First-principles data

| compound | space group | system | theory | remark | result |
|---|---|---|---|---|---|
| Ga6AlAs7 | I-4m2 | - | HSE06 | - | calculated smallest direct gap 1.522 eV |
| ordered Zr0.5Ti0.5Te2 | C2/m | +2.4% [100] uniaxial strain | rVV10 | without LO-TO splitting | highest zone-center phonon frequency 225 cm-1 |
| LaMnAs | P4/nmm | - | r²SCAN+D3(BJ) | - | density of states within about 0.2 eV of the Fermi level 0.472 states/eV per atom; spin polarisation near the Fermi level -49.86 %; largest spin moment on one atom 3.907 μB |
| ordered Mg0.2Cd0.2Zn0.6S | R3m | - | vdW-DF-cx | - | calculated band gap 1.72 eV |